formula  system  theory  result
reaction Zn(C2H5)(dmap)* → Zn(dmap)* + C2H5* on Ni(111)  dmap: 1-dimethylamino-2-propoxide  rev-vdW-DF2  Zn-C bond length in the transition state (breaking bond) 2.18 Å; imaginary frequency of the transition state (magnitude, rigid slab) 53 cm⁻¹; q_ads(TS), net Bader charge -0.11 e; zero-point vibrational energy correction to the forward reaction barrier -0.03 eV
the reaction Zn(C2H5)* + H* → Zn* + C2H6* on Ir(111)  -  rev-vdW-DF2  Zn-C bond length in the transition state (breaking bond) 2.17 Å; r(C···H) of the newly forming bond in the transition structure 1.58 Å; imaginary frequency of the transition state (magnitude, rigid slab) 1113 cm⁻¹; q_ads(TS), net Bader charge 0.51 e; zero-point vibrational energy correction to the forward reaction barrier -0.06 eV